{"compound": "LiF2", "space_group": "P-1", "method": "r²SCAN", "remark": "without LO-TO splitting", "highest-frequency Γ mode without LO–TO splitting [cm-1]": 839}